{"formula": "[Sr(C2H4NO2)(OH)(H2O)6](aq)", "case": "dodecahedral, singlet, ligand bound by 1 carboxyl O; ligand, in any protonation state: glycinate", "xc": "B3LYP-D4/C-PCM with 12 explicit outer waters", "mean Sr–O_carboxyl distance [Å]": 2.586, "mean Sr–OH bond distance [Å]": 2.571, "average Sr–Ow bond distance [Å]": 2.716, "total number of HBs donated to the outer solvating waters": 10, "no. of H-bonds accepted from outer H₂O": 10}